compound & space group & system & functional & result \\
\hline
ZnIn & P63/mmc & - & rSCAN & volume 21.1 Å³/atom \\
ordered Ge0.5SiSn0.5PbC2 & P1 & -0.5% uniaxial strain along [001] & PET-MAD-S 1.6 (machine-learned potential) & energy relative to the unstrained cell 0.245 meV/atom; uniaxial stress, positive in tension -0.971 GPa \\